Simulation summary

* a Si dangling bond (backed by three O) with added F near the interface of SiO2 on Si(110), 4.3 Å into the amorphous SiO2 from interface 2: HSE06 (remark: one site in one model; the site was built around H, so may be tight; a lower structure may be missing; not checked against measurements) energy required to remove the F atom to a free neutral atom at fixed defect charge 0 6.91 eV, dissociation energy to release a free F atom with the Fermi level at the VBM of Si (positive if bound) 6.06 eV, F detachment energy to a free atom (electron chemical potential at Si midgap, positive if bound) 6.63 eV, dissociation energy to release a free F atom with the Fermi level at the CBM of Si (positive if bound) 6.91 eV
* N substituting for O together with added F near the amorphous SiO₂/amorphous InGaZnO₄ interface (structural model 2), z = 6.4 Å into amorphous InGaZnO₄, with z = 0 at interface 1: r2SCAN (remark: one site in one model; includes a wider rearrangement of the stack; an unsure charge correction; a nearby site is lower; a lower state of another sort isn't counted; not checked against measurements) energy required to remove the F atom to a free neutral atom at fixed defect charge +4 2.78 eV, E_bind of F (isolated-atom reference, positive = stable against loss of the atom), E_F at the amorphous InGaZnO₄ VBM 2.78 eV
* V_O–F complex near the a-Al₂O₃/a-InGaZnO₄ interface, z = 1.2 Å into amorphous Al₂O₃, with z = 0 at interface 1: HSE06 (remark: one site in one model; includes a wider rearrangement of the stack; not checked against measurements) energy required to remove the F atom to a free neutral atom at fixed defect charge +1 6.03 eV
* Ge dangling bond (backed by three O) with added F near the interface of nitrided GeO2 on Ge(001), z = 5.1 Å into amorphous GeO₂, with z = 0 at interface 1: HISS (remark: one site in one model; the site was built around H, so may be tight; a lower structure may be missing; not checked against measurements) energy required to remove the F atom to a free neutral atom at fixed defect charge 0 5.46 eV, F detachment energy to a free atom (electron chemical potential at Ge midgap, positive if bound) 5.46 eV, dissociation energy to release a free F atom with the Fermi level at the CBM of Ge (positive if bound) 5.23 eV
* a Si dangling bond (backed by three C) with added F near the interface of SiO2 on 4H-SiC(11-20), 0.8 Å into the 4H-SiC from interface 2: r2SCAN (remark: one site in one model; the site was built around H, so may be tight; a lower structure may be missing; not checked against measurements) energy required to remove the F atom to a free neutral atom at fixed defect charge 0 6.08 eV, energy gained on binding a free F atom with the Fermi level at the top of the 4H-SiC valence band 4.84 eV, binding energy with respect to free atomic fluorine for a mid-gap Fermi level in 4H-SiC (positive means favourable) 6.08 eV, fluorine binding energy referenced to the isolated atom in the n-type limit (Fermi energy at the CBM of 4H-SiC, positive if favorable) 6.05 eV
* an O vacancy with added F near the interface of amorphous HfO2 on amorphous InGaZn4O7, 1.8 Å into the amorphous InGaZn4O7 from interface 1: HISS (remark: one site in one model; a lower structure may be missing; not checked against measurements) E_bind of F (isolated-atom reference, positive = stable against loss of the atom), E_F at the amorphous InGaZn₄O₇ VBM 1.48 eV, energy required to remove the F atom to a free atom, with the Fermi level at midgap of amorphous InGaZn₄O₇ 3.18 eV, E_bind of F (isolated-atom reference, positive = stable against loss of the atom), E_F at the amorphous InGaZn₄O₇ CBM 4.87 eV
* O vacancy with added F near the interface of amorphous HfO2 on monolayer WSe2, z = 2.0 Å into amorphous HfO₂, with z = 0 at interface 1: r2SCAN+rVV10 (remark: one site in one model; the defect moves or rebonds away from this site; includes a wider rearrangement of the stack; a lower structure may be missing; not checked against measurements) binding energy (positive if bound) relative to a free F atom (Fermi level at the VBM of monolayer WSe2) 5.79 eV, binding energy (positive if bound) relative to a free F atom (Fermi level at mid-gap of monolayer WSe2) 6.49 eV, binding energy (positive if bound) relative to a free F atom (Fermi level at the CBM of monolayer WSe2) 7.20 eV
* an O vacancy with added F near the interface of amorphous Al2O3 on amorphous InGaZn4O7, 1.0 Å into the amorphous InGaZn4O7 from interface 1: HSE06 (remark: one site in one model; not checked against measurements) energy required to remove the F atom to a free neutral atom at fixed defect charge +1 6.27 eV